Computed values

At the B3LYP-D4/C-PCM with no outer waters level, the dication [Fe(NH$_3$)(OH)(H$_2$O)$_4$]²⁺ in water (spin-5/2 octahedral complex) shows a bond length from Fe to ammonia of 2.126 Å, a bond length from Fe to hydroxide of 1.832 Å, a shortest bond length from Fe to water of 2.097 Å and a longest bond length from Fe to water of 2.180 Å.